The (010) surface of Pd7Se2 [P21/c] (5.3 Å film) was studied in DFT-r2SCAN, where its E_vac − EF equals 4.72 eV.
Within DFT-PBEsol, the (100) facet of orthorhombic TiPtSi2 [#31] (8.0 Å thin film) is found to have an E_vac − EF of 4.46 eV.